DFT results

gas-phase reaction Mg(Me-amd)2 + H2O → Mg(OH)(Me-amd) + HMe-amd, Me-amd: N,N'-dimethylacetamidinato by ωB97M-V//PBE0-D3(BJ) (remark: not checked against measurements) => Gibbs energy of reaction at 298 K and 1 bar 30 kJ/mol, Gibbs energy of reaction at 500 K and 1 bar 16 kJ/mol, Gibbs energy of reaction at 700 K and 1 bar 2 kJ/mol